Al₄CuScSiTi [Pmm2]
functional: GGA-PBEsol
net moment: 0.00 μB/atom

Mn2Ga3AlO8 [R-3m]
functional: r2SCAN+U
net moment: 0.00 μB/atom

FIn₄O₆ [P-43m]
functional: r2SCAN+rVV10
net moment: 0.09 μB/atom

AlLaO₆Te [P312]
functional: r²SCAN
net moment: 0.00 μB/atom

CrN₄Zn₃ [Pmn2₁]
functional: r²SCAN
net moment: 0.00 μB/atom

AgKSe₂ [P4/mbm]
functional: r2SCAN+rVV10
net moment: 0.00 μB/atom

Nb₃Ti [Fm-3m]
functional: r²SCAN
net moment: 0.33 μB/atom

STe₅ [C2]
functional: HSE
net moment: 0.00 μB/atom

B₁₂Sc₃V₂Y [P6/mmm]
functional: r²SCAN
net moment: 0.00 μB/atom

monoclinic Co4Al13 [C2/m]
functional: r²SCAN
net moment: 0.00 μB/atom

BiCs₄NiP₃Pd [Amm2]
functional: r²SCAN
net moment: 0.00 μB/atom

Cs₂Cu₅LiSe₆ [P-4m2]
functional: r²SCAN
net moment: 0.00 μB/atom

BaCrFeO₈Rb₂ [R3m]
functional: r2SCAN+U
net moment: 0.00 μB/atom

F₈Li₂OSeTa₂ [P4/n]
functional: r2SCANh
net moment: 0.00 μB/atom

Co₂Fe₄Se₅Te [Pm]
functional: r²SCAN
net moment: 0.00 μB/atom

LuTe₃ [Cmcm]
functional: r2SCAN+D4
net moment: 0.00 μB/atom

Sc4N3 [Pm-3m]
functional: r²SCAN
remark: the magnetic order is undecided
net moment: 0.04 μB/atom

In₈PbSb [P4/m]
functional: r²SCAN
net moment: 0.00 μB/atom

Te2S [C2]
functional: r²SCAN
net moment: 0.00 μB/atom

O₁₃Ti₅V₂ [P-1]
functional: r2SCAN+U
remark: the magnetic order is undecided
net moment: 0.20 μB/atom

YScBr4Cl2 [C2/m]
functional: r2SCAN+rVV10
net moment: 0.00 μB/atom

PrRbS₃Zn [Pnma]
functional: r2SCAN+rVV10
remark: 4f moments left out
net moment: 0.00 μB/atom

Co₃Ga₉Lu₂ [Cmcm]
functional: r²SCAN
net moment: 0.00 μB/atom

GaSe [Pnnm]
functional: vdW-DF-cx
net moment: 0.00 μB/atom

Hf2O [P42/mnm]
functional: r²SCAN
net moment: 0.00 μB/atom

Ca2HfO4 [Pbam]
functional: r²SCAN
net moment: 0.00 μB/atom

InNaSb₄ [C2/c]
functional: r2SCAN+rVV10
net moment: 0.00 μB/atom

ScTiNbB6 [P-6m2]
functional: r²SCAN
net moment: 0.00 μB/atom

CCa [Cmcm]
functional: r²SCAN
net moment: 0.00 μB/atom

Ba₂Bi₂O [Pccm]
functional: r²SCAN
net moment: 0.00 μB/atom

O₄TaTi [F222]
functional: r2SCAN+U
remark: the magnetic order is undecided
net moment: 0.16 μB/atom

BaNb₄O₆ [P4/mmm]
functional: r²SCAN
net moment: 0.00 μB/atom